Compound  Symmetry  Case  Method  Remark  Result
Ag4Y5La  P4/mmm, #123  -  r2SCAN  -  E_form -0.24 eV per atom
BiAl2As  I-42d, #122  -  r²SCAN+rVV10  -  crystallographic density Dx 5.23 g/cm^3; decomposition energy ΔEd (compound minus competing phases) 44 meV atom⁻¹; cohesive energy Ec 3.53 eV per atom
CaHf3N4  Cmmm  (021) surface  the study of a molecule's splitting in DFT (r²SCAN, on a path from the gas that only a learned potential relaxed)  on (021)  activation barrier Ea for dissociative adsorption of H2O(g) calculated with the r2SCAN functional 0.00 eV
SbSiTe3  R-3, #148  -  an optimally tuned hybrid (PBE-based)  -  optimally tuned short-range exact-exchange fraction 21.6 %; ⟨r²⟩ − ⟨r⟩² of the Wannier function used for tuning 4.97 Å²